| Formula | Case | Functional | Remark | Reverse barrier (from the adsorbed products) [eV] |
|---|---|---|---|---|
| α-cristobalite SiO2(101) with 4.9 single silanols per nm² | etch step (*O)3Si(OH) + HF(g) + NH3(g) → (*O)3SiF + H2O(g) + NH3(g) (HF replacing OH, with NH3 as the proton's relay), 1.63 nm² cell | r2SCAN+rVV10 | this method missed its lab check on barriers; a higher saddle may lie on the way; the saddle covers only a later part of the step; the saddle covers only part of the step | 0.65 |